Calculated properties

compound  symmetry  system  functional  remark  energy above its best site at the step [eV]
iridium  Fm-3m, no. 225  adsorbed C* on the (111) facet, unreconstructed, with the B step (close-packed, with a triangular microfacet), on the vicinal (332) surface with terraces 12.5 Å wide, one C per 8.1 Å of step, with C at the step, bonded to 1 Ir of the step's edge  PBEsol  not checked against measurements; on a coarse k-mesh; may be a saddle  1.67